First-principles data

According to GGA-PBEsol, CuHf3Mg2 in P4/mmm has a lowest ω_opt(Γ) (< 0 if imaginary) of 58.89 cm⁻¹.
According to PET-OMAD-S (machine-learned potential), AuCuRb2Se2 in C2/m has an atomic volume of 33 Å3/atom.
According to vdW-DF-C09, IrLaPdY in F-43m has a density of states within about 0.2 eV of the Fermi energy of 0.598 states/eV per atom and a Fermi velocity averaged over the Fermi surface of 5.457 10⁵ m/s.
Measurements on unstrained CuO2Y (phase not stated) find an optical gap of 3.5 eV. At the GW (G₀W₀@r²SCAN) level, 2H-CuO2Y in P63/mmc (-1% biaxial strain in the (0001) plane) shows a calculated E_g of 3.7 eV.